Calculated properties

binary-encounter-Bethe (BEB) theory on G0W0 levels//ωB97X-D3(BJ) gives gaseous FeO (name: iron monoxide) (remark: not checked against measurements) a total EI cross section (70 eV) of 6.22 Å², a total EI cross section (100 eV) of 6.36 Å², a total EI cross section (200 eV) of 5.64 Å², a total EI cross section (500 eV) of 3.73 Å² and a total EI cross section (1000 eV) of 2.38 Å². RPBE//rev-vdW-DF2 predicts that the balanced reaction Mo(C6H6)2(g) + 12 HCOOH(g) ⟶ Mo(s) + 18 H2(g) + 24 CO(g) (remark: this method missed its lab check, putting depositions too far uphill) has a ZPE-uncorrected reaction energy (electronic energies only) of 23.78 eV, a Gibbs free energy change at 200 °C for gaseous reactants and products each at 1 bar of -0.48 eV, a Gibbs free energy change at 300 °C for gaseous reactants and products each at 1 bar of -4.55 eV and a Gibbs free energy change at 400 °C for gaseous reactants and products each at 1 bar of -8.64 eV. DFT (r2SCAN) gives a Zn atom (bonded to 4 O; 3.54 Å from the defect) at an O vacancy (charge 0; the missing O was bonded to 1 In and 2 Zn; nearest metals Zn at 1.9 Å, Zn at 2.0 Å, Ga at 2.7 Å, In at 2.7 Å and Zn at 3.5 Å) in amorphous multicomponent oxide with In, Ga and Zn cations in a mole ratio of 1:1:2 (remark: not checked against measurements; a learned potential made the glass; with the core hole its sign may differ) a ΔE_B(Zn 1s, initial state) with respect to the pristine-film Zn average of -0.18 eV and an initial-state Zn 1s core-level binding energy shift relative to the same atom in the defect-free structure of -0.47 eV. ωB97M-V//PBE0-D3(BJ) gives the gas-phase reaction Re(CF3)(CO)5 → Re(CF3)(CO)4 + CO (remark: not checked against measurements) a Gibbs energy change on reaction at 700 K and 1 bar of 54 kJ/mol. DFT (r2SCAN) predicts that an interstitial H atom neighboring substitutional S (H_i–S_Ge) in diamond-cubic Ge (at the measured lattice, charge +1, C3v symmetry, atom: the defect's H, with 1 Ge as neighbours) (remark: the cell may be too small) has a highest local vibrational mode (LVM) frequency with only this atom allowed to move of 2115 cm-1, a single-atom vibrational frequency along the axis of intermediate stiffness with all other atoms frozen of 534 cm-1 and an Einstein-oscillator wavenumber ν̃_E for one atom vibrating along its axis of smallest force constant in an otherwise rigid lattice of 533 cm-1. optB88-vdW//rev-vdW-DF2 predicts that SiH2I adsorbed on the Si-terminated NbSi2(10-12) surface pre-covered by 9.1 Cl nm⁻² (in-plane cell area 1.53 nm²) (remark: the same calculation in rev-vdW-DF2 missed its lab check on clean surfaces; the surface itself rearranges; the layer rearranges into a higher form than its reference, and a lower one may exist; a bond is so stretched that an adsorbate may be little more than its pieces; the layer has a lower arrangement that the search missed; the search may have missed a lower arrangement of the layer; may include a further rebuilding of the surface; the clean surface was searched harder than the layer) has a weakening of adsorption relative to the clean surface (positive if weaker) of 0.82 eV. HISS gives a native O interstitial neighboring Sn substituting for In (O_i–Sn_In) in ZnGaInO4 in P2/m (cation-ordered structure, In site coordinated by 6 O, average distance 2.19 Å, total magnetic moment 1 μB for q = 0 and 0 μB for q = -1) (remark: one charge is never the lowest (negative U); it has rearranged away from the named sites; the pair isn't bound at some charges; the carrier changes its orbital on the way; one vibration describes it poorly; such barriers missed their lab check, and real ones can be far lower) a ΔE_b for electron capture, q = 0 (classical, from potential energy curves along the configuration coordinate) of 0.41 eV. binary-encounter-Bethe (BEB) theory on Hartree-Fock orbitals with an ωB97M-V threshold gives gaseous AlH(OSiH3) (name: hydrido(siloxo)aluminium) (remark: this method missed its lab check) a maximum total electron-impact ionization cross section of 8.87 Å². binary-encounter-Bethe (BEB) theory on G0W0 levels//ωB97X-D3(BJ) gives gaseous Ga(NMe2)3 (name: tris(dimethylamido)gallium) (remark: not checked against measurements) an incident electron energy at maximum ionization cross section of 74 eV. hybrid DFT (HSE06) gives Hf-site Mg near the a-HfO2/a-SiO2 interface (7-coordinated site (all O) in amorphous SiO2, 0.2 Å away from interface 2) (remark: one site in one model) a net magnetic moment (spin only) in charge state -2 of 0.00 μB, a closest-neighbor bond length of the Mg atom, to O, charge state -2 of 1.912 Å and an IAO charge of the Mg atom, charge state -2 of 1.66 e. r2SCAN+rVV10 gives a surface P atom (bonded to H and 3 In; 0.4 Å below the adsorbate-free surface's top heavy atom) beside the adsorbed product of the step H2 → H* + H* (H2 dissociates at a bond to H) on bare InP(110) surface (surface coverage 0.68 nm⁻²) (remark: the product may have lower forms) a bond length d(P-H) of 1.42 Å, a minimum P–In bond length of 2.54 Å and a length of the longest phosphorus–indium bond of 2.66 Å. transition-state theory with Eckart tunneling on ωB97M-V//ωB97X-D3(BJ) gives the ligand-exchange pathway from RhH(CO)4 + Ga(CH3)3 to Rh(CH3)(CO)4 + GaH(CH3)2 in the gas phase (remark: not checked against measurements; a far lower saddle may exist) a decadic logarithm of the reaction rate constant in cm³ per molecule per second at 100 °C in the high-pressure limit of -39.7, a decadic logarithm of the reaction rate constant in cm³ per molecule per second at 200 °C in the high-pressure limit of -34.5, a decadic logarithm of the reaction rate constant in cm³ per molecule per second at 300 °C in the high-pressure limit of -31.0 and a decadic logarithm of the reaction rate constant in cm³ per molecule per second at 400 °C in the high-pressure limit of -28.6. hybrid DFT (HSE06) predicts that Ba on In's site in InAl7N8 in Cm (an ordered alloy) (remark: not checked against measurements) has an emission linewidth at room temperature for electron capture by the 0 charge state of 0.58 eV. hybrid DFT (HSE06) predicts that Y substituting for Al (Y_Al) in Al4Sb3As in P-43m (ordered alloy, chemical potentials referenced to the elemental phases) (remark: a hybrid suits this metal reservoir poorly; not checked against measurements) has a defect formation enthalpy with the Fermi energy at midgap of -0.29 eV, a favoured charge state with the Fermi energy at the middle of the band gap of 0.00 e and a formation energy (charge 0, Fermi level at VBM) of -0.29 eV. hybrid DFT (HSE06) gives an In vacancy with added 2 H near the interface of amorphous Al2O3 on bixbyite In2O3(001) (3.7 Å into the bixbyite In2O3 from interface 1) (remark: one site in one model; not checked against measurements) a total energy gain from adding 2 free H atoms, charge state +1 throughout of 9.22 eV, a total energy gain from adding 2 free H atoms, charge state 0 throughout of 9.52 eV, a total energy gain from adding 2 free H atoms, charge state -1 throughout of 10.67 eV, a binding energy (positive if bound) relative to 2 free H atoms (Fermi level at the VBM of bixbyite In2O3) of 10.64 eV, a binding energy (positive if bound) relative to 2 free H atoms (Fermi level at mid-gap of bixbyite In2O3) of 9.82 eV and a binding energy (positive if bound) relative to 2 free H atoms (Fermi level at the CBM of bixbyite In2O3) of 8.77 eV. harmonic transition-state theory on r2SCAN+rVV10//rev-vdW-DF2 gives the reaction Ni(Me-amd)2* → Ni(Me-amd)* + Me-amd* on Ni/Si-terminated NiSi(111) precovered with 5.2 Cl per nm² (1.54 nm² cell, Me-amd: N,N'-dimethylacetamidinate) (remark: the same calculation in rev-vdW-DF2 missed its lab check on clean surfaces' barriers; the layer rearranges into a higher form than its reference, and a lower one may exist; the saddle has no imaginary mode on a rigid slab; the surface itself rearranges; the search may have missed a lower arrangement of the layer; may be too fast, as any rise to the separated fragments isn't counted) a base-10 logarithm of the forward reaction rate constant in s⁻¹ at 200 °C of 11.1, a base-10 logarithm of the forward reaction rate constant in s⁻¹ at 300 °C of 11.4 and a base-10 logarithm of the forward reaction rate constant in s⁻¹ at 400 °C of 11.6. DFT (r2SCAN) gives a Ga vacancy neighboring Zn substituting for Ga (V_Ga–Zn_Ga) in zinc-blende GaAs in F-43m (spin magnetic moments of 2 and 1 μB in charge states 0 and -1, respectively) (remark: the same atoms are lower as another defect; it has rearranged away from the named sites; the spin is unsure; such energies were too low in their lab check) a vertical PL energy, conduction band electron captured by the defect at q = 0 of 0.12 eV and a vertical optical transition energy for hole ionization at q = 0 of 0.84 eV. DFT (r2SCAN) gives an In atom (bonded to 5 O; to 6 O without the defect; 2.72 Å from the defect) at an O vacancy (charge 0; the missing O was bonded to 2 In, 1 Ga and 1 Zn; nearest metals Zn at 1.5 Å, Ga at 1.6 Å, In at 2.7 Å, In at 2.7 Å and Zn at 3.2 Å) in amorphous multicomponent oxide with In, Ga and Zn cations in a mole ratio of 2:1:2 (remark: not checked against measurements; a learned potential made the glass; with the core hole its sign may differ) a ΔE_B(In 1s, initial state) with respect to the pristine-film In average of -0.11 eV and an initial-state In 1s core-level binding energy shift relative to the same atom in the defect-free structure of 0.16 eV. hybrid DFT (HSE06) gives C on Si's site near the interface of SiO2 on Si0.75Ge0.25(001) strained to Si (4-coordinated site (all O) in amorphous SiO2, 1.1 Å away from interface 1) (remark: one site in one model) a net magnetic moment (spin only) in charge state 0 of 0.00 μB, a closest-neighbor bond length of the C atom, to O, charge state 0 of 1.378 Å and an IAO charge of the C atom, charge state 0 of 0.81 e. rev-vdW-DF2 predicts that the reaction SiHBr2* → SiHBr* + Br* on Si-terminated hexagonal MoSi2(10-11) (remark: not checked against measurements; the surface itself rearranges; a bond is so stretched that an adsorbate may be little more than its pieces) has a ΔE_rxn (species adsorbed separately) of -0.54 eV. r2SCAN+rVV10 predicts that the band of the Si-O stretch of O bonded to In and Si (one mode per cell) at the reacting site after the step In-O-H* + HfCl4 → In-O-HfCl3* + HCl (earlier: InMe3 binds at O-H and loses Me as CH4, then H2O replaces the grafted group's Me with OH, releasing CH4 (twice)) on Q³ α-cristobalite SiO2(101) surface (4.9 SiOH nm⁻²) (in-plane cell area of 1.6 nm²) (remark: such values missed their lab check in r2SCAN+rVV10; the product may have lower forms) has a ν̃_harm of 1062 cm-1 and a harmonic frequency ω of the deuterated analog (D for H) of 1062 cm-1. r2SCAN+rVV10 with HSE06 band edges gives Er on Al's site in Al2SbAs in P-4m2 (an ordered alloy) an only stable charge state q of 0.00 e. r2SCAN with HSE06 band edges predicts that Mg substituting for Al (Mg_Al) in AlInP2 in P-4m2 (under the most favourable growth conditions for the dopant, Δμ_Mg = -1.25 eV and Δμ_Al = -1.31 eV relative to the elemental phases) (remark: not checked against measurements) has a formation energy (charge 0, Fermi level at VBM) of 1.31 eV, a formation energy (charge -1, Fermi level at VBM) of 1.38 eV and a defect formation enthalpy with the Fermi energy at midgap of 0.25 eV. BEEF-vdW on rescaled rev-vdW-DF2 geometries predicts that an interstitial N atom beneath the TaSi2(10-12) surface with Si termination (N coverage 9.8 atoms/nm² (10 per cell), most weakly bound atom at its most stable site 2.15–4.3 Å below the surface, the rest staying adsorbed) (remark: the same calculation in rev-vdW-DF2 missed its lab check on pure metals; the layer reconstructs the surface, and other reconstructions may be lower) has an E_rel with respect to N_ads of 2.00 eV. HSE06 ΔSCF on r2SCAN geometries predicts that an interstitial H atom neighboring a Ga vacancy (H_i–V_Ga) in cubic GaP (charge -2, atom: P with 1 H at 1.42 Å and 3 Ga at 2.36 Å, 1.4 Å from the defect) (remark: such values missed their lab check, which had only other elements; one k-point can split like atoms by about 0.3 eV) has a P 2p core-level shift relative to the perfect crystal of -0.15 eV. binary-encounter-Bethe (BEB) theory on G0W0 levels//ωB97X-D3(BJ) predicts that gaseous Y(SMe)3 (name: tris(methanethiolato)yttrium) (remark: not checked against measurements) has an electron-impact ionisation rate coefficient for Maxwellian electrons at kT = 2 eV of 1.5e-15 m³/s, an electron-impact ionisation rate coefficient for Maxwellian electrons at kT = 3 eV of 9.9e-15 m³/s, an electron-impact ionisation rate coefficient for Maxwellian electrons at kT = 5 eV of 5.3e-14 m³/s and an electron-impact ionisation rate coefficient for Maxwellian electrons at kT = 10 eV of 2.3e-13 m³/s. r2SCAN + one-dimensional multiphonon theory with HSE06 coupling predicts that Si on the C site neighboring Mg substituting for Si (Si_C–Mg_Si) in 4H-SiC (on the quasi-cubic site of C and the quasi-cubic site of Si, net spin 1 μB at charge +3 and 2 μB at charge +2) (remark: it has rearranged away from the named sites; one charge is never the lowest (negative U); one vibration describes it poorly; other routes probably dominate; such values missed their lab check badly, and real capture can be far faster) has an electron capture cross section by direct multiphonon emission at room temperature for the defect in charge state +3 of 3.3e-21 cm². hybrid DFT (HSE06) predicts that an interstitial Ag atom (Ag_i) in tetragonal TiPbO3 in P4mm (remark: a lower state may be missing; less sure for a partly filled d or f shell; the host's gap is unsure; this method missed its lab check) has a charge-state transition level (+3/+1) referenced to the VBM of 0.55 eV and a charge-state transition level (+3/+1) under the CBM of 2.57 eV. DFT (r2SCAN) predicts that an interstitial Cr atom neighboring substitutional Al (Cr_i–Al_Si) in Si-I (lowest-energy configuration for each charge state) has a trace of the relaxation volume tensor for q = +1, E_F at the VBM of 11.3 Å3, a relaxation volume for q = +1, E_F at the CBM of 8.4 Å3, a minimum dE_f/dε over defect orientations for biaxial tensile strain in the (001) plane, q = +1, E_F at the VBM of -104 meV/%, an upper bound over defect orientations of the formation energy change per unit tensile biaxial strain in the (001) plane, charge +1, Fermi level at VBM of -50 meV/%, a dE_f/dε for uniaxial stress ∥ [110] (ε > 0 in tension, q = +1, E_F = E_VBM, min. over orientations) of -61 meV/% and a maximum strain derivative of the defect formation energy over orientations, uniaxial tension along [110], charge state +1, Fermi level at the VBM of -2 meV/%. HISS gives interstitial Cu near the interface of amorphous Al2O3 on amorphous InGaZnO4 (1.2 Å into the amorphous InGaZnO4 from interface 1, bonded to 4 O at charge +3, bonded to 3 O at charge +1) (remark: one site in one model; shallow levels aren't counted) a stable charge state at the VBM of amorphous InGaZnO4 of 3 e and an equilibrium charge state at E_F = E_C in a-InGaZnO4 of 1 e. DD-PBE0 on HSE06 geometries predicts that Mg on Ga's site next to N on O's site in β-Ga2O3 in C2/m (charge +3, spin 1/2, on the O site with 3 Ga at a mean 1.91 Å and the Ga site with 6 O at a mean 2.00 Å, about C1 symmetry, nucleus: Mg with 5 O at 1.93 to 2.17 Å, part of the defect, 2.62 Å from the atom with the most spin) has a site spin magnetisation (Voronoi-cell integration) of 0.005 electrons. r2SCAN+rVV10 gives wz-GaN:Be,Ge with 25% Be and 25% Ge as percentages of all cation sites (relaxed lattice parameters and positions (zero stress), one Ga24Be12Ge12N48 SQS, no configurational averaging) an average Born dynamical charge of N transverse to the c axis of -2.54 e and an average Born effective charge of N along the c axis of -2.67 e.